With r2SCAN+rVV10, we obtain for HgAs2 in C2/m a states at the Fermi level per eV per atom of its element (Hg 5d) of 0.005, a states at the Fermi level per eV per atom of its element (As 4s) of 0.006 and a states at the Fermi level per eV per atom of its element (As 4p) of 0.12.

Calculations on AlTa6Si in Pm-3 with DFT-r2SCAN yield a states at the Fermi level per eV per atom of its element (Ta 5d) of 1.40, a states at the Fermi level per eV per atom of its element (Al 3p) of 0.48 and a states at the Fermi level per eV per atom of its element (Si 3p) of 0.26.

With DFT-r2SCAN, we obtain for Ga2CrU in P2_1/m a states at the Fermi level per eV per atom of its element (U 6d) of 0.14, a states at the Fermi level per eV per atom of its element (U 5f) of 0.78, a states at the Fermi level per eV per atom of its element (Cr 3d) of 0.28, a states at the Fermi level per eV per atom of its element (Ga 4s) of 0.013 and a states at the Fermi level per eV per atom of its element (Ga 4p) of 0.057.

Calculations on Hf4MnIn3 in P4/mmm with DFT-r2SCAN yield a states at the Fermi level per eV per atom of its element (Hf 5d) of 0.74, a states at the Fermi level per eV per atom of its element (Mn 3d) of 0.30, a states at the Fermi level per eV per atom of its element (In 5s) of 0.016 and a states at the Fermi level per eV per atom of its element (In 5p) of 0.20.

Calculations on Ir3NiCa2Si4 in P-4m2 with DFT-r2SCAN yield a states at the Fermi level per eV per atom of its element (Ca 3d) of 0.45, a states at the Fermi level per eV per atom of its element (Ni 3d) of 0.74, a states at the Fermi level per eV per atom of its element (Ir 5d) of 0.58 and a states at the Fermi level per eV per atom of its element (Si 3p) of 0.46.

Calculations on Mo2VTa in P4/mmm with DFT-r2SCAN yield a states at the Fermi level per eV per atom of its element (Ta 5d) of 0.37, a states at the Fermi level per eV per atom of its element (V 3d) of 0.57 and a states at the Fermi level per eV per atom of its element (Mo 4d) of 0.53.

With DFT-r2SCAN, we obtain for Mo5Cr4 in I4/mmm a states at the Fermi level per eV per atom of its element (Mo 4d) of 0.27 and a states at the Fermi level per eV per atom of its element (Cr 3d) of 0.25.

With DFT-r2SCAN, we obtain for Cu5Sc6Ge in Immm a states at the Fermi level per eV per atom of its element (Sc 3d) of 0.80, a states at the Fermi level per eV per atom of its element (Cu 3d) of 0.11, a states at the Fermi level per eV per atom of its element (Ge 4s) of 0.017 and a states at the Fermi level per eV per atom of its element (Ge 4p) of 0.26.

Calculations on AgNiLa2 in P4/mmm with DFT-r2SCAN yield a states at the Fermi level per eV per atom of its element (La 5d) of 1.24, a states at the Fermi level per eV per atom of its element (La 4f) of 0.15, a states at the Fermi level per eV per atom of its element (Ni 3d) of 0.66 and a states at the Fermi level per eV per atom of its element (Ag 4d) of 0.073.

With DFT-r2SCAN, we obtain for In3ZnBa3 in C2/m a states at the Fermi level per eV per atom of its element (Ba 5d) of 0.52, a states at the Fermi level per eV per atom of its element (Zn 3d) of 0.006, a states at the Fermi level per eV per atom of its element (In 5s) of 0.022 and a states at the Fermi level per eV per atom of its element (In 5p) of 0.55.

Calculations on AlGa3La2 in Fmmm with DFT-r2SCAN yield a states at the Fermi level per eV per atom of its element (La 5d) of 0.91, a states at the Fermi level per eV per atom of its element (La 4f) of 0.060, a states at the Fermi level per eV per atom of its element (Ga 4s) of 0.009, a states at the Fermi level per eV per atom of its element (Ga 4p) of 0.21 and a states at the Fermi level per eV per atom of its element (Al 3p) of 0.24.

Calculations on Zr3Sc2Si4 in P2_1/c with DFT-r2SCAN yield a states at the Fermi level per eV per atom of its element (Sc 3d) of 0.80, a states at the Fermi level per eV per atom of its element (Zr 4d) of 0.95 and a states at the Fermi level per eV per atom of its element (Si 3p) of 0.12.

Calculations on Ta in Pm-3n with DFT-r2SCAN yield a states at the Fermi level per eV per atom of its element (Ta 5d) of 0.42.

Calculations on AuRh2Ti3 in P4/mmm with DFT-r2SCAN yield a states at the Fermi level per eV per atom of its element (Ti 3d) of 0.98, a states at the Fermi level per eV per atom of its element (Rh 4d) of 0.43 and a states at the Fermi level per eV per atom of its element (Au 5d) of 0.11.

Calculations on Ga4Ir3FeCa2 in P-4m2 with DFT-r2SCAN yield a states at the Fermi level per eV per atom of its element (Ca 3d) of 0.20, a states at the Fermi level per eV per atom of its element (Fe 3d) of 0.69, a states at the Fermi level per eV per atom of its element (Ir 5d) of 0.37, a states at the Fermi level per eV per atom of its element (Ga 4s) of 0.052 and a states at the Fermi level per eV per atom of its element (Ga 4p) of 0.30.

Calculations on MgSb in Pnma with r2SCAN+rVV10 yield a states at the Fermi level per eV per atom of its element (Sb 5s) of 0.025 and a states at the Fermi level per eV per atom of its element (Sb 5p) of 0.34.

With r2SCAN+rVV10, we obtain for Hg·NH3 in Aem2 a states at the Fermi level per eV per atom of its element (Hg 5d) of 0.001, a states at the Fermi level per eV per atom of its element (N 2p) of 0.002 and a states at the Fermi level per eV per atom of its element (H 1s) of 0.003.

With r2SCAN+rVV10, we obtain for La8Sb3PTe4 in R-3m a states at the Fermi level per eV per atom of its element (Te 5p) of 0.068.

With DFT-r2SCAN, we obtain for SnLa12Ge5 in Immm a states at the Fermi level per eV per atom of its element (La 5d) of 0.83, a states at the Fermi level per eV per atom of its element (La 4f) of 0.071, a states at the Fermi level per eV per atom of its element (Sn 5s) of 0.006, a states at the Fermi level per eV per atom of its element (Sn 5p) of 0.094, a states at the Fermi level per eV per atom of its element (Ge 4s) of 0.008 and a states at the Fermi level per eV per atom of its element (Ge 4p) of 0.11.

Calculations on PdCr in Pnma with DFT-r2SCAN yield a states at the Fermi level per eV per atom of its element (Cr 3d) of 1.11 and a states at the Fermi level per eV per atom of its element (Pd 4d) of 0.56.

Calculations on Y2Ru3Pd in R-3m with DFT-r2SCAN yield a states at the Fermi level per eV per atom of its element (Y 4d) of 0.21, a states at the Fermi level per eV per atom of its element (Ru 4d) of 0.71 and a states at the Fermi level per eV per atom of its element (Pd 4d) of 0.071.

Calculations on Sr3Ge4Si2 in C2/m with DFT-r2SCAN yield a states at the Fermi level per eV per atom of its element (Sr 4d) of 0.30, a states at the Fermi level per eV per atom of its element (Ge 4s) of 0.055, a states at the Fermi level per eV per atom of its element (Ge 4p) of 0.25 and a states at the Fermi level per eV per atom of its element (Si 3p) of 0.29.

With DFT-r2SCAN, we obtain for Ga2Ag5Mg4 in P2/m a states at the Fermi level per eV per atom of its element (Ag 4d) of 0.036, a states at the Fermi level per eV per atom of its element (Ga 4s) of 0.067 and a states at the Fermi level per eV per atom of its element (Ga 4p) of 0.33.

With DFT-r2SCAN, we obtain for Hf6CrTe2 in P-62m a states at the Fermi level per eV per atom of its element (Hf 5d) of 0.64, a states at the Fermi level per eV per atom of its element (Cr 3d) of 0.72, a states at the Fermi level per eV per atom of its element (Te 5s) of 0.009 and a states at the Fermi level per eV per atom of its element (Te 5p) of 0.048.

Calculations on CoHfAs2 in P4/nmm with DFT-r2SCAN yield a states at the Fermi level per eV per atom of its element (Hf 5d) of 0.31, a states at the Fermi level per eV per atom of its element (Co 3d) of 0.40, a states at the Fermi level per eV per atom of its element (As 4s) of 0.029 and a states at the Fermi level per eV per atom of its element (As 4p) of 0.19.

With DFT-r2SCAN, we obtain for Au2PdBa6 in P2_1/c a states at the Fermi level per eV per atom of its element (Ba 5d) of 0.91, a states at the Fermi level per eV per atom of its element (Pd 4d) of 0.055 and a states at the Fermi level per eV per atom of its element (Au 5d) of 0.030.

With r2SCAN+U, we obtain for PuBiO4 in I4_1/amd a states at the Fermi level per eV per atom of its element (Bi 6s) of 0.19, a states at the Fermi level per eV per atom of its element (Bi 6p) of 0.013, a states at the Fermi level per eV per atom of its element (Pu 6d) of 0.032, a states at the Fermi level per eV per atom of its element (Pu 5f) of 0.48 and a states at the Fermi level per eV per atom of its element (O 2p) of 0.20.

With r2SCAN+rVV10, we obtain for Sc2YTe4 in Cmcm a states at the Fermi level per eV per atom of its element (Y 4d) of 0.43, a states at the Fermi level per eV per atom of its element (Sc 3d) of 1.40, a states at the Fermi level per eV per atom of its element (Te 5s) of 0.004 and a states at the Fermi level per eV per atom of its element (Te 5p) of 0.059.

With r2SCAN+rVV10, we obtain for VCrMn2Te6 in R3 a states at the Fermi level per eV per atom of its element (Mn 3d) of 0.11, a states at the Fermi level per eV per atom of its element (Cr 3d) of 0.15, a states at the Fermi level per eV per atom of its element (V 3d) of 0.83, a states at the Fermi level per eV per atom of its element (Te 5s) of 0.013 and a states at the Fermi level per eV per atom of its element (Te 5p) of 0.28.

With DFT-r2SCAN, we obtain for Y2PdGa2 in P4/mbm a states at the Fermi level per eV per atom of its element (Y 4d) of 0.86, a states at the Fermi level per eV per atom of its element (Pd 4d) of 0.15, a states at the Fermi level per eV per atom of its element (Ga 4s) of 0.015 and a states at the Fermi level per eV per atom of its element (Ga 4p) of 0.35.

Calculations on Ru4FeSr10O20 in I4/m with r2SCAN+U yield a states at the Fermi level per eV per atom of its element (Sr 4d) of 0.011, a states at the Fermi level per eV per atom of its element (Fe 3d) of 0.067, a states at the Fermi level per eV per atom of its element (Ru 4d) of 0.52 and a states at the Fermi level per eV per atom of its element (O 2p) of 0.055.

With DFT-r2SCAN, we obtain for TiVS3 in P21/m a states at the Fermi level per eV per atom of its element (Ti 3d) of 0.82, a states at the Fermi level per eV per atom of its element (V 3d) of 0.23 and a states at the Fermi level per eV per atom of its element (S 3p) of 0.049.